DFT results

DFT (r2SCAN) gives a Ga atom (bonded to 4 O and 1 H; to 4 O without the defect; 1.87 Å from the defect) at interstitial H (charge -1; as H on metal; nearest metals Ga at 1.9 Å, In at 1.9 Å, Ga at 3.2 Å, Ga at 3.2 Å and Ga at 3.4 Å) in amorphous InGaZnO4 (remark: not checked against measurements; a learned potential made the glass; usually not the lowest form at this charge; includes a lasting rearrangement of the glass; without the cell's charged background, about 0.2 eV higher per unit of positive charge; with the core hole its sign may differ) an initial-state Ga 1s binding-energy shift (relative to its element's mean in the defect-free film) of -0.09 eV and an initial-state Ga 1s binding-energy shift (relative to the same atom without the defect) of -0.07 eV. DFT (r2SCAN) gives a Ga atom (bonded to 4 O; 2.32 Å from the defect) at interstitial H (charge +1; as a hydroxyl; nearest metals Ga at 2.3 Å, Ga at 2.4 Å, Ga at 2.6 Å, Zn at 2.7 Å and In at 2.7 Å) in a-In–Ga–Zn–O with cation ratio In:Ga:Zn = 2:2:1 (remark: not checked against measurements; a learned potential made the glass; without the cell's charged background, about 0.2 eV higher per unit of positive charge; with the core hole its sign may differ) an initial-state Ga 1s binding-energy shift (relative to its element's mean in the defect-free film) of 0.01 eV and an initial-state Ga 1s binding-energy shift (relative to the same atom without the defect) of 0.17 eV. DFT (r2SCAN) gives a Ga atom (bonded to 4 O; 3.33 Å from the defect) at interstitial H (charge -1; as a hydroxyl; nearest metals Zn at 2.5 Å, Zn at 2.6 Å, Zn at 2.7 Å, Zn at 3.0 Å and Zn at 3.0 Å) in amorphous Ga-Zn oxide (Ga:Zn = 1:5) (remark: not checked against measurements; a learned potential made the glass; it may ionize in a larger cell; metals trap two of the electrons, and in HSE06 such forms are almost never as stable as charge +1; without the cell's charged background, about 0.2 eV higher per unit of positive charge; with the core hole its sign may differ) an initial-state Ga 1s binding-energy shift (relative to its element's mean in the defect-free film) of -0.15 eV and an initial-state Ga 1s binding-energy shift (relative to the same atom without the defect) of 0.06 eV. DFT (r2SCAN) predicts that a Ga atom (bonded to 5 O; 2.96 Å from the defect) at an O vacancy holding one H (charge -1; as H on metal; the missing O was bonded to 2 In and 2 Zn; nearest metals Zn at 2.0 Å, In at 2.1 Å, In at 2.3 Å, Zn at 2.4 Å and Ga at 2.7 Å) in amorphous In-Ga-Zn oxide (In:Ga:Zn = 2:1:2) (remark: not checked against measurements; a learned potential made the glass; it may ionize in a larger cell; metals trap two of the electrons, and in HSE06 such forms are almost never as stable as charge +1; without the cell's charged background, about 0.2 eV higher per unit of positive charge; with the core hole its sign may differ) has an initial-state Ga 1s binding-energy shift (relative to its element's mean in the defect-free film) of -0.10 eV and an initial-state Ga 1s binding-energy shift (relative to the same atom without the defect) of -0.08 eV. DFT (r2SCAN) predicts that a Ga atom (bonded to 4 O; 3.23 Å from the defect) at an O vacancy (charge 0; the missing O was bonded to 2 Ga and 2 Zn; nearest metals Zn at 1.6 Å, Ga at 1.6 Å, Zn at 2.2 Å, Ga at 2.3 Å and Ga at 3.2 Å) in gallium zinc oxide (amorphous, 5 Ga per 1 Zn) (remark: not checked against measurements; a learned potential made the glass; with the core hole its sign may differ) has an initial-state Ga 1s binding-energy shift (relative to its element's mean in the defect-free film) of 0.39 eV and an initial-state Ga 1s binding-energy shift (relative to the same atom without the defect) of 0.08 eV. DFT (r2SCAN) predicts that a Ga atom (bonded to 4 O; 3.46 Å from the defect) at interstitial H (charge -1; as H on metal; nearest metals Zn at 1.8 Å, In at 1.9 Å, Zn at 2.8 Å, Ga at 3.0 Å and Zn at 3.2 Å) in a-In–Ga–Zn–O with cation ratio In:Ga:Zn = 1:2:1 (remark: not checked against measurements; a learned potential made the glass; usually not the lowest form at this charge; includes a lasting rearrangement of the glass; without the cell's charged background, about 0.2 eV higher per unit of positive charge; with the core hole its sign may differ) has an initial-state Ga 1s binding-energy shift (relative to its element's mean in the defect-free film) of -0.05 eV and an initial-state Ga 1s binding-energy shift (relative to the same atom without the defect) of -0.23 eV. DFT (r2SCAN) predicts that a Ga atom (bonded to 4 O; 3.50 Å from the defect) at interstitial H (charge +1; as a hydroxyl; nearest metals Ga at 2.4 Å, Ga at 2.4 Å, Ga at 2.7 Å, Ga at 2.7 Å and Ga at 2.7 Å) in amorphous Ga2O3 (remark: not checked against measurements; a learned potential made the glass; without the cell's charged background, about 0.2 eV higher per unit of positive charge; with the core hole its sign may differ) has an initial-state Ga 1s binding-energy shift (relative to its element's mean in the defect-free film) of 0.29 eV and an initial-state Ga 1s binding-energy shift (relative to the same atom without the defect) of 0.01 eV. DFT (r2SCAN) predicts that a Ga atom (with a share of the trapped electrons; neighbours O at 1.83, 1.97 and 2.02 Å; nearest metal In at 2.64 Å; 2.2 Å from the defect) at an O vacancy holding one H (charge -1; as H on metal; the missing O was bonded to 1 In and 3 Ga; nearest metals Ga at 1.8 Å, Ga at 2.2 Å, In at 2.2 Å, Ga at 2.4 Å and Ga at 3.0 Å) in a-In–Ga–Zn–O with cation ratio In:Ga:Zn = 1:3:2 (remark: not checked against measurements; a learned potential made the glass; metals trap two of the electrons, and in HSE06 such forms are almost never as stable as charge +1; includes a lasting rearrangement of the glass; without the cell's charged background, about 0.2 eV higher per unit of positive charge; with the core hole its sign may differ) has an initial-state Ga 1s binding-energy shift (relative to its element's mean in the defect-free film) of 0.10 eV and an initial-state Ga 1s binding-energy shift (relative to the same atom without the defect) of 0.15 eV. DFT (r2SCAN) gives a Ga atom (bonded to 4 O; 3.32 Å from the defect) at interstitial H (charge -1; as H on metal; nearest metals Zn at 1.7 Å, In at 1.8 Å, Zn at 2.6 Å, Ga at 3.2 Å and Zn at 3.2 Å) in amorphous In-Ga-Zn oxide (In:Ga:Zn = 1:1:4) (remark: not checked against measurements; a learned potential made the glass; usually not the lowest form at this charge; without the cell's charged background, about 0.2 eV higher per unit of positive charge; with the core hole its sign may differ) an initial-state Ga 1s binding-energy shift (relative to its element's mean in the defect-free film) of 0.13 eV and an initial-state Ga 1s binding-energy shift (relative to the same atom without the defect) of -0.14 eV. DFT (r2SCAN) gives a Ga atom (bonded to 5 O; 3.44 Å from the defect) at an O vacancy holding one H (charge -1; as H on metal; the missing O was bonded to 3 Ga; nearest metals Ga at 1.8 Å, Ga at 1.9 Å, Ga at 2.3 Å, Zn at 3.1 Å and Zn at 3.2 Å) in gallium zinc oxide (amorphous, 1 Ga per 1 Zn) (remark: not checked against measurements; a learned potential made the glass; metals trap two of the electrons, and in HSE06 such forms are almost never as stable as charge +1; without the cell's charged background, about 0.2 eV higher per unit of positive charge; with the core hole its sign may differ) an initial-state Ga 1s binding-energy shift (relative to its element's mean in the defect-free film) of 0.03 eV and an initial-state Ga 1s binding-energy shift (relative to the same atom without the defect) of -0.24 eV. DFT (r2SCAN) predicts that a Ga atom (neighbours O at 1.82, 1.83 and 1.91 Å; H at 1.60 Å; nearest metal Zn at 2.97 Å; 1.6 Å from the defect) at interstitial H (charge -1; as H on metal; nearest metals Ga at 1.6 Å, Zn at 2.0 Å, Zn at 2.1 Å, Zn at 3.2 Å and Zn at 3.3 Å) in a-In–Ga–Zn–O with cation ratio In:Ga:Zn = 1:3:6 (remark: not checked against measurements; a learned potential made the glass; usually not the lowest form at this charge; without the cell's charged background, about 0.2 eV higher per unit of positive charge; with the core hole its sign may differ) has an initial-state Ga 1s binding-energy shift (relative to its element's mean in the defect-free film) of 0.06 eV and an initial-state Ga 1s binding-energy shift (relative to the same atom without the defect) of -0.40 eV. DFT (r2SCAN) predicts that a Ga atom (with a share of the trapped electrons; neighbours O at 1.88, 1.90 and 1.97 Å; nearest metal Zn at 2.39 Å; 3.44 Å from the defect) at an O vacancy holding one H (charge -1; as H on metal; the missing O was bonded to 2 Ga and 2 Zn; nearest metals Ga at 1.8 Å, Zn at 2.6 Å, Zn at 2.8 Å, Zn at 3.3 Å and Zn at 3.4 Å) in gallium zinc oxide (amorphous, 1 Ga per 2 Zn) (remark: not checked against measurements; a learned potential made the glass; metals trap two of the electrons, and in HSE06 such forms are almost never as stable as charge +1; includes a lasting rearrangement of the glass; without the cell's charged background, about 0.2 eV higher per unit of positive charge; with the core hole its sign may differ) has an initial-state Ga 1s binding-energy shift (relative to its element's mean in the defect-free film) of -0.32 eV and an initial-state Ga 1s binding-energy shift (relative to the same atom without the defect) of -0.42 eV.